compound & case & method & result \\
\hline
gaseous Sr(dmp)2 & dmp: 3-dimethylaminopropyl & PBE0-D3(BJ) & smallest Sr-C interatomic distance, central atom to ligand 2.569 angstrom; largest Sr-C separation between central Sr and a ligand C 2.581 angstrom; smallest Sr-N interatomic distance, central atom to ligand 2.684 angstrom; largest Sr-N separation between central Sr and a ligand N 2.701 angstrom; q_IAO of the central Sr 1.65 e; q_Bader(Sr), central atom 1.49 e \\
gaseous Sr(allyl)⁺ & singlet, cation of: (allyl)strontium & ωB97X-D3(BJ) & minimum center–ligand bond length r(Sr–C) 2.545 angstrom; longest centre–ligand distance r_max(Sr–C) 2.617 angstrom \\